[r²SCAN] Ru7Co [P-6m2]: bulk modulus = 313 GPa
[r²SCAN] ZrHf3MgCa3O12 [P1]: bulk modulus = 168 GPa